| crystal | case | functional | remark | result |
|---|---|---|---|---|
| gas-phase reaction SMe → S + Me | - | a collision-limit estimate on ωB97M-V//PBE0-D3(BJ) | not checked against measurements | common logarithm of an upper bound on the high-pressure-limit rate constant in s⁻¹ at 200 °C -18.3; common logarithm of an upper bound on the high-pressure-limit rate constant in s⁻¹ at 300 °C -12.2; common logarithm of an upper bound on the high-pressure-limit rate constant in s⁻¹ at 400 °C -8.0 |
| the gas-phase reaction Ca(OMe)2 → Ca(OMe) + OMe | - | a collision-limit estimate on PBE0-D3(BJ) | not checked against measurements | common logarithm of an upper bound on the high-pressure-limit rate constant in s⁻¹ at 200 °C -23.6; common logarithm of an upper bound on the high-pressure-limit rate constant in s⁻¹ at 300 °C -16.4; common logarithm of an upper bound on the high-pressure-limit rate constant in s⁻¹ at 400 °C -11.3 |
| gas-phase reaction Fe(triaz)2 → Fe(triaz) + triaz | triaz: 1,3-diisopropyltriazenido | a collision-limit estimate on PBE0-D3(BJ) | not checked against measurements; a ground state's spin is unsure | common logarithm of an upper bound on the high-pressure-limit rate constant in s⁻¹ at 200 °C -25.0; common logarithm of an upper bound on the high-pressure-limit rate constant in s⁻¹ at 300 °C -17.1; common logarithm of an upper bound on the high-pressure-limit rate constant in s⁻¹ at 400 °C -11.6 |
| gas-phase reaction [Ga(vinyl)3]2 → 2 Ga(vinyl)3 | - | a collision-limit estimate on CCSD(T)//PBE0-D3(BJ) | not checked against measurements; the dimer is a loose pair; at the collision or kT/h limit | common logarithm of an upper bound on the high-pressure-limit rate constant in s⁻¹ at 300 °C 13.1 |
| gas-phase reaction CuCl → Cu + Cl | - | a collision-limit estimate on ωB97M(2)//PBE0-D3(BJ) | not checked against measurements | common logarithm of an upper bound on the high-pressure-limit rate constant in s⁻¹ at 200 °C -25.6; common logarithm of an upper bound on the high-pressure-limit rate constant in s⁻¹ at 300 °C -18.6; common logarithm of an upper bound on the high-pressure-limit rate constant in s⁻¹ at 400 °C -13.6 |
| the gas-phase reaction HfI(NMe2)3 → Hf(NMe2)3 + I | - | a collision-limit estimate on ωB97M-V//PBE0-D3(BJ) | not checked against measurements | common logarithm of an upper bound on the high-pressure-limit rate constant in s⁻¹ at 200 °C -27.0; common logarithm of an upper bound on the high-pressure-limit rate constant in s⁻¹ at 300 °C -19.3; common logarithm of an upper bound on the high-pressure-limit rate constant in s⁻¹ at 400 °C -13.9 |
| gas-phase reaction WO2Br2 → WOBr2 + O | - | a collision-limit estimate on CCSD(T)//PBE0-D3(BJ) | not checked against measurements; a ground state's spin is unsure | common logarithm of an upper bound on the high-pressure-limit rate constant in s⁻¹ at 200 °C -56.7; common logarithm of an upper bound on the high-pressure-limit rate constant in s⁻¹ at 300 °C -43.6; common logarithm of an upper bound on the high-pressure-limit rate constant in s⁻¹ at 400 °C -34.5 |
| gas-phase reaction [InHMe2]2 → 2 InHMe2 | - | a collision-limit estimate on ωB97M(2)//PBE0-D3(BJ) | not checked against measurements | common logarithm of an upper bound on the high-pressure-limit rate constant in s⁻¹ at 200 °C 8.4; common logarithm of an upper bound on the high-pressure-limit rate constant in s⁻¹ at 300 °C 10.4; common logarithm of an upper bound on the high-pressure-limit rate constant in s⁻¹ at 400 °C 11.8 |
| gas-phase reaction GaMe2(NH2) → GaMe2 + NH2 | - | a collision-limit estimate on ωB97M(2)//PBE0-D3(BJ) | not checked against measurements | common logarithm of an upper bound on the high-pressure-limit rate constant in s⁻¹ at 200 °C -25.7; common logarithm of an upper bound on the high-pressure-limit rate constant in s⁻¹ at 300 °C -18.1; common logarithm of an upper bound on the high-pressure-limit rate constant in s⁻¹ at 400 °C -12.7 |
| gas-phase reaction Zr(nBu)Cl3 → ZrCl3 + nBu | - | a collision-limit estimate on ωB97M(2)//PBE0-D3(BJ) | not checked against measurements | common logarithm of an upper bound on the high-pressure-limit rate constant in s⁻¹ at 200 °C -11.8; common logarithm of an upper bound on the high-pressure-limit rate constant in s⁻¹ at 300 °C -6.3; common logarithm of an upper bound on the high-pressure-limit rate constant in s⁻¹ at 400 °C -2.5 |
| gas-phase reaction SnF4(NH2Me) → SnF4 + MeNH2 | - | a collision-limit estimate on PBE0-D3(BJ) | not checked against measurements | common logarithm of an upper bound on the high-pressure-limit rate constant in s⁻¹ at 200 °C 3.6; common logarithm of an upper bound on the high-pressure-limit rate constant in s⁻¹ at 300 °C 6.1; common logarithm of an upper bound on the high-pressure-limit rate constant in s⁻¹ at 400 °C 7.8 |
| gas-phase reaction SeCl(OH) → SeCl + OH | - | a collision-limit estimate on ωB97M(2)//PBE0-D3(BJ) | not checked against measurements | common logarithm of an upper bound on the high-pressure-limit rate constant in s⁻¹ at 200 °C -13.6; common logarithm of an upper bound on the high-pressure-limit rate constant in s⁻¹ at 300 °C -8.3; common logarithm of an upper bound on the high-pressure-limit rate constant in s⁻¹ at 400 °C -4.6 |
| gas-phase reaction Fe(iPr-amd)2 → Fe(iPr-amd) + iPr-amd | iPr-amd: N,N'-diisopropylacetamidinato | a collision-limit estimate on ωB97M(2)//PBE0-D3(BJ) | not checked against measurements; a ground state's spin is unsure | common logarithm of an upper bound on the high-pressure-limit rate constant in s⁻¹ at 200 °C -25.6; common logarithm of an upper bound on the high-pressure-limit rate constant in s⁻¹ at 300 °C -17.4; common logarithm of an upper bound on the high-pressure-limit rate constant in s⁻¹ at 400 °C -11.6 |
| gas-phase reaction SnFCl3 → SnFCl2 + Cl | - | a collision-limit estimate on ωB97M(2)//PBE0-D3(BJ) | not checked against measurements | common logarithm of an upper bound on the high-pressure-limit rate constant in s⁻¹ at 200 °C -21.4; common logarithm of an upper bound on the high-pressure-limit rate constant in s⁻¹ at 300 °C -14.6; common logarithm of an upper bound on the high-pressure-limit rate constant in s⁻¹ at 400 °C -9.9 |
| gas-phase reaction Sc(NH2)3 → Sc(NH2)2 + NH2 | - | a collision-limit estimate on ωB97M-V//PBE0-D3(BJ) | not checked against measurements | common logarithm of an upper bound on the high-pressure-limit rate constant in s⁻¹ at 200 °C -28.8; common logarithm of an upper bound on the high-pressure-limit rate constant in s⁻¹ at 300 °C -20.6; common logarithm of an upper bound on the high-pressure-limit rate constant in s⁻¹ at 400 °C -14.8 |
| gas-phase reaction PMe → P + Me | - | a collision-limit estimate on CCSD(T)//PBE0-D3(BJ) | not checked against measurements | common logarithm of an upper bound on the high-pressure-limit rate constant in s⁻¹ at 200 °C -12.0; common logarithm of an upper bound on the high-pressure-limit rate constant in s⁻¹ at 300 °C -7.1; common logarithm of an upper bound on the high-pressure-limit rate constant in s⁻¹ at 400 °C -3.6 |
| gas-phase reaction MoF5I → MoF5 + I | - | a collision-limit estimate on ωB97M(2)//PBE0-D3(BJ) | not checked against measurements | common logarithm of an upper bound on the high-pressure-limit rate constant in s⁻¹ at 200 °C 10.0; common logarithm of an upper bound on the high-pressure-limit rate constant in s⁻¹ at 300 °C 11.2; common logarithm of an upper bound on the high-pressure-limit rate constant in s⁻¹ at 400 °C 12.1 |
| gas-phase reaction Ir(CO)3(NO) → Ir(CO)2(NO) + CO | - | a collision-limit estimate on ωB97M-V//PBE0-D3(BJ) | not checked against measurements | common logarithm of an upper bound on the high-pressure-limit rate constant in s⁻¹ at 200 °C 6.3; common logarithm of an upper bound on the high-pressure-limit rate constant in s⁻¹ at 300 °C 8.4; common logarithm of an upper bound on the high-pressure-limit rate constant in s⁻¹ at 400 °C 9.9 |
| gas-phase reaction Y(OAc)3 → Y(OAc)2 + OAc | - | a collision-limit estimate on PBE0-D3(BJ) | not checked against measurements; the functionals disagree widely | common logarithm of an upper bound on the high-pressure-limit rate constant in s⁻¹ at 200 °C -43.3; common logarithm of an upper bound on the high-pressure-limit rate constant in s⁻¹ at 300 °C -32.3; common logarithm of an upper bound on the high-pressure-limit rate constant in s⁻¹ at 400 °C -24.5 |
| the gas-phase reaction WO2F2 → WO2F + F | - | a collision-limit estimate on PBE0-D3(BJ) | not checked against measurements | common logarithm of an upper bound on the high-pressure-limit rate constant in s⁻¹ at 200 °C -45.3; common logarithm of an upper bound on the high-pressure-limit rate constant in s⁻¹ at 300 °C -34.3; common logarithm of an upper bound on the high-pressure-limit rate constant in s⁻¹ at 400 °C -26.5 |
| gas-phase reaction Ru(C2Me2)(CO)4 → Ru(CO)4 + butyne | C2Me2: 2-butyne, butyne: 2-butyne | a collision-limit estimate on r2SCAN-D4//PBE0-D3(BJ) | not checked against measurements | common logarithm of an upper bound on the high-pressure-limit rate constant in s⁻¹ at 200 °C 6.5; common logarithm of an upper bound on the high-pressure-limit rate constant in s⁻¹ at 300 °C 8.6; common logarithm of an upper bound on the high-pressure-limit rate constant in s⁻¹ at 400 °C 10.1 |
| gas-phase reaction Rh(OAc)3 → Rh(OAc)2 + OAc | - | a collision-limit estimate on ωB97M(2)//PBE0-D3(BJ) | not checked against measurements | common logarithm of an upper bound on the high-pressure-limit rate constant in s⁻¹ at 200 °C -14.8; common logarithm of an upper bound on the high-pressure-limit rate constant in s⁻¹ at 300 °C -8.7; common logarithm of an upper bound on the high-pressure-limit rate constant in s⁻¹ at 400 °C -4.4 |
| the gas-phase reaction [ZnCl2]2 → 2 ZnCl2 | - | a collision-limit estimate on r2SCAN-D4//PBE0-D3(BJ) | not checked against measurements | common logarithm of an upper bound on the high-pressure-limit rate constant in s⁻¹ at 200 °C 6.5; common logarithm of an upper bound on the high-pressure-limit rate constant in s⁻¹ at 300 °C 8.3; common logarithm of an upper bound on the high-pressure-limit rate constant in s⁻¹ at 400 °C 9.5 |
| the gas-phase reaction TaCl4(NHiPr) → TaCl4 + NHiPr | - | a collision-limit estimate on ωB97M-V//PBE0-D3(BJ) | not checked against measurements | common logarithm of an upper bound on the high-pressure-limit rate constant in s⁻¹ at 200 °C -16.4; common logarithm of an upper bound on the high-pressure-limit rate constant in s⁻¹ at 300 °C -10.0; common logarithm of an upper bound on the high-pressure-limit rate constant in s⁻¹ at 400 °C -5.6 |
| gas-phase reaction Rh(CO)3(NO) → Rh(CO)2(NO) + CO | - | a collision-limit estimate on ωB97M(2)//PBE0-D3(BJ) | not checked against measurements | common logarithm of an upper bound on the high-pressure-limit rate constant in s⁻¹ at 200 °C 6.6; common logarithm of an upper bound on the high-pressure-limit rate constant in s⁻¹ at 300 °C 8.7; common logarithm of an upper bound on the high-pressure-limit rate constant in s⁻¹ at 400 °C 10.1 |
| gas-phase reaction MoH4 → MoH3 + H | - | a collision-limit estimate on ωB97M-V//PBE0-D3(BJ) | not checked against measurements | common logarithm of an upper bound on the high-pressure-limit rate constant in s⁻¹ at 200 °C -9.8; common logarithm of an upper bound on the high-pressure-limit rate constant in s⁻¹ at 300 °C -5.1; common logarithm of an upper bound on the high-pressure-limit rate constant in s⁻¹ at 400 °C -1.8 |
| gas-phase reaction BF(OH)2 → B(OH)2 + F | - | a collision-limit estimate on CCSD(T)//PBE0-D3(BJ) | not checked against measurements | common logarithm of an upper bound on the high-pressure-limit rate constant in s⁻¹ at 200 °C -60.3; common logarithm of an upper bound on the high-pressure-limit rate constant in s⁻¹ at 300 °C -46.8; common logarithm of an upper bound on the high-pressure-limit rate constant in s⁻¹ at 400 °C -37.3 |
| gas-phase reaction PdCl2(tmeda) → PdCl2 + tmeda | tmeda: tetramethylethylenediamine | a collision-limit estimate on PBE0-D3(BJ) | not checked against measurements; spin-orbit coupling is treated only roughly | common logarithm of an upper bound on the high-pressure-limit rate constant in s⁻¹ at 200 °C -13.1; common logarithm of an upper bound on the high-pressure-limit rate constant in s⁻¹ at 300 °C -7.4; common logarithm of an upper bound on the high-pressure-limit rate constant in s⁻¹ at 400 °C -3.4 |
| gas-phase reaction ReCp(C2H4)(CO)2 → ReCp(C2H4)(CO) + CO | - | a collision-limit estimate on CCSD(T)//PBE0-D3(BJ) | not checked against measurements | common logarithm of an upper bound on the high-pressure-limit rate constant in s⁻¹ at 200 °C -7.6; common logarithm of an upper bound on the high-pressure-limit rate constant in s⁻¹ at 300 °C -3.1; common logarithm of an upper bound on the high-pressure-limit rate constant in s⁻¹ at 400 °C 0.1 |
| gas-phase reaction Ru(EtCp)Me(CO)2 → RuMe(CO)2 + EtCp | - | a collision-limit estimate on CCSD(T)//PBE0-D3(BJ) | not checked against measurements | common logarithm of an upper bound on the high-pressure-limit rate constant in s⁻¹ at 200 °C -27.6; common logarithm of an upper bound on the high-pressure-limit rate constant in s⁻¹ at 300 °C -19.0; common logarithm of an upper bound on the high-pressure-limit rate constant in s⁻¹ at 400 °C -13.0 |
| gas-phase reaction [BH2F]2 → 2 BH2F | - | a collision-limit estimate on CCSD(T)//PBE0-D3(BJ) | not checked against measurements; at the collision or kT/h limit | common logarithm of an upper bound on the high-pressure-limit rate constant in s⁻¹ at 300 °C 13.1; common logarithm of an upper bound on the high-pressure-limit rate constant in s⁻¹ at 400 °C 13.1 |
| gas-phase reaction GeH3(tBu) → GeH3 + tBu | - | a collision-limit estimate on ωB97M-V//PBE0-D3(BJ) | not checked against measurements | common logarithm of an upper bound on the high-pressure-limit rate constant in s⁻¹ at 200 °C -12.1; common logarithm of an upper bound on the high-pressure-limit rate constant in s⁻¹ at 300 °C -6.6; common logarithm of an upper bound on the high-pressure-limit rate constant in s⁻¹ at 400 °C -2.8 |